1. Zn at the bcc-Mo Σ17 (530)[001] symmetric tilt grain boundary, one solute atom per 0.87 nm²: r²SCAN (remark: not checked against measurements) free-surface segregation energy from a substitutional site in bulk Mo (negative if bound) (solute at its most stable site on either fracture surface) -1.78 eV